First-principles data

tetragonal intermetallic VZn2Al (space group P4/mmm), under biaxial strain of -3% in the (100) plane, other dimensions fixed
functional: DFT (PBEsol)
DOS within ~0.2 eV of EF: 0.309 states/eV per atom
⟨vF⟩: 4.655 10⁵ m/s
strain energy per atom: 29.20 meV atom⁻¹
average in-plane normal stress (+ tensile, − compressive): -11.42 GPa

B1 TiC
functional: optB86b-vdW
DOS within ~0.2 eV of EF: 0.149 states/eV per atom

cubic intermetallic AgCuPdSn (space group F-43m), at the lattice parameters of AgCuNiSn
functional: WC
DOS within ~0.2 eV of EF: 0.293 states/eV per atom
⟨vF⟩: 11.19 10⁵ m/s

MoWN2 (space group P-6m2), +2% biaxial strain in the (0001) plane
functional: optB88-vdW
DOS within ~0.2 eV of EF: 0.550 states/eV per atom

trigonal intermetallic Au3CdSn (space group P3m1)
functional: DFT (PBE)
DOS within ~0.2 eV of EF: 0.288 states/eV per atom

rock-salt TaC (space group Fm-3m)
functional: r2SCAN meta-GGA
DOS within ~0.2 eV of EF: 0.305 states/eV per atom
⟨vF⟩: 9.980 10⁵ m/s

tetragonal titanium tantalum nitride TiTaN2 (space group P4/mmm), +3% (001) biaxial strain
functional: TPSS
DOS within ~0.2 eV of EF: 0.461 states/eV per atom

D022 NbPd3 (space group I4/mmm)
functional: DFT (PBE)
DOS within ~0.2 eV of EF: 0.468 states/eV per atom
⟨vF⟩: 4.587 10⁵ m/s

trigonal As1 B1 Ga1 Sb1 (space group P3m1)
functional: DFT-LDA
DOS within ~0.2 eV of EF: 0.401 states/eV per atom
⟨vF⟩: 8.431 10⁵ m/s

hexagonal intermetallic ZnY6Ag (space group P-6m2), at the lattice parameters of MgY6Ag
functional: DFT (PBE)
DOS within ~0.2 eV of EF: 1.321 states/eV per atom

trigonal calcium silver gallium antimonide CaAgGaSb2 (space group P3m1)
functional: DFT-LDA
DOS within ~0.2 eV of EF: 0.294 states/eV per atom

tetragonal C1 Ge2 Sn1 Ta2 (space group I-4m2)
functional: r2SCAN+rVV10
DOS within ~0.2 eV of EF: 0.569 states/eV per atom

cubic iridium nitride Ir2N (space group Fm-3m)
functional: r2SCAN meta-GGA
DOS within ~0.2 eV of EF: 0.616 states/eV per atom
⟨vF⟩: 5.640 10⁵ m/s

Mo1 Nb2 Re1 S7 Se1, free-standing 2D crystal, ε_biax = +1.5% in plane
functional: r2SCAN meta-GGA
DOS within ~0.2 eV of EF: 0.226 states/eV per atom
strain energy per atom: 6.633 meV atom⁻¹
mean in-plane stress (σxx + σyy)/2 (negative in compression): 2.277 N/m

orthorhombic intermetallic Ni3Ag3Sn2 (space group Pmm2)
functional: rSCAN
DOS within ~0.2 eV of EF: 0.527 states/eV per atom

orthorhombic intermetallic MnCoPdNi (space group Pmm2), +4.5% (001) biaxial strain
functional: DFT (PBEsol)
DOS within ~0.2 eV of EF: 0.862 states/eV per atom
⟨vF⟩: 2.813 10⁵ m/s
spin polarisation near the Fermi level: -52.44 %
largest on-site spin moment: 3.467 Bohr magnetons
strain energy per atom: 51.05 meV atom⁻¹
average in-plane normal stress (+ tensile, − compressive): 14.01 GPa